r2SCAN+rVV10 gives MoS2 [P6_3/mmc] (2H phase, sheared along [-12-10] on (10-10), remaining stresses zero) (remark: this method missed its lab check; in r2SCAN+rVV10 an instability sets in before the peak) a theoretical strength in shear τth (first local maximum of the Cauchy stress) of 11.3 GPa and a theoretical shear strength normalised by the shear modulus of 0.132. r2SCAN meta-GGA predicts that RhSi [P2_13] (B20 structure, shear on the (001) plane in the [010] direction, all other stress components relaxed to zero) (remark: this method missed its lab check) has a theoretical strength in shear τth (first local maximum of the Cauchy stress) of 11.6 GPa and a theoretical shear strength normalised by the shear modulus of 0.113.